Computed values

Compound, Space group, Functional, Result
LiAsH2, "C2, No. 5", DD-r²SCANH with spin-orbit coupling, computed band gap E_g 3.7 eV
NaW3O9, "P-3m1, No. 164", DFT-r2SCAN, formation energy -2.3 eV atom⁻¹